First-principles data

Within PBEsol on r2SCAN+rVV10 geometries, a zero-bias (short-circuit) wurtzite AlN(0001) capacitor with two SrO-terminated SrNbO3(001) contacts (8-cation-layer film, SrNbO3 (cubic perovskite) strained to the film lattice, abrupt monodomain model) (remark: not checked against measurements; the electrode is strained by up to 5.7%; an electrode reconstructed; sensitive to spin) is found to have an electric field across the film thickness (negative when opposing the polarisation) of -16.6 MV/cm.

Within TASK on r2SCAN+rVV10 geometries, a short-circuited SrRuO3/BaTiO3/SrRuO3 (001) capacitor with a tetragonal P4mm film and SrO-terminated electrodes (17 cation planes thick, ending in TiO2, cubic perovskite SrRuO3 strained to fit the film, abrupt single-domain model, with Al in place of all the outermost cations at its top interface, polarized toward the top interface) (remark: not checked against measurements; sensitive to spin) is found to have an electric field across the film thickness (negative when opposing the polarisation) of 0.3 MV/cm.

Within PBEsol on r2SCAN+rVV10 geometries, a shorted capacitor of wurtzite Al0.67Sc0.33N (0001) between Pt(111) electrodes (16 cation planes thick, ordered alloy with zigzag chains of the rarer cation, fcc Pt strained to fit the film, abrupt single-domain model) (remark: not checked against measurements) is found to have an electric field across the film thickness (negative when opposing the polarisation) of 0.8 MV/cm.

a shorted capacitor of wurtzite AlN (0001) between Pt(111) electrodes (16 cation planes thick, fcc Pt strained to fit the film, abrupt single-domain model) was studied in RPBE on r2SCAN+rVV10 geometries (remark: not checked against measurements; an electrode reconstructed), where its electric field across the film thickness (negative when opposing the polarisation) equals 0.0 MV/cm.

Within PBEsol on r2SCAN+rVV10 geometries, a shorted capacitor of polar (Pca21) Hf0.5Zr0.5O2 (001) between Mo(110) electrodes (8 cation planes thick, ordered alloy, bcc Mo strained to fit the film, abrupt single-domain model, polarization counted from cubic fluorite, with 1 O added for each outermost cation at its top interface, polarized toward the top interface) (remark: not checked against measurements) is found to have an electric field across the film thickness (negative when opposing the polarisation) of 0.0 MV/cm.

Within r2SCAN+rVV10, a shorted capacitor of polar (Pca21) Hf0.5Zr0.5O2 (001) between Si-ended CoSi2(001) electrodes (12 cation planes thick, ordered alloy, fluorite-type CoSi2 strained to fit the film, abrupt single-domain model, polarization counted from cubic fluorite) (remark: not checked against measurements; the electrode is strained by up to 5.1%) is found to have an electric field across the film thickness (negative when opposing the polarisation) of -0.1 MV/cm.

Within RPBE on r2SCAN+rVV10 geometries, a short-circuited Pt(001)/PbTiO3(001)/Pt(001) capacitor with a tetragonal P4mm film (21 cation planes thick, ending in PbO, fcc Pt strained to fit the film, abrupt single-domain model) (remark: not checked against measurements) is found to have an electric field across the film thickness (negative when opposing the polarisation) of -0.8 MV/cm.

Within LDA on r2SCAN+rVV10 geometries, a zero-bias MIM junction of FE Hf0.5Zr0.5O2(001) (Pca2_1) with W(110) on both sides (8 cation planes thick, ordered alloy, bcc W strained to fit the film, abrupt single-domain model, polarization counted from cubic fluorite, with 1 O removed for each outermost cation at its top interface, polarized away from the top interface) (remark: not checked against measurements) is found to have an electric field across the film thickness (negative when opposing the polarisation) of 2.1 MV/cm.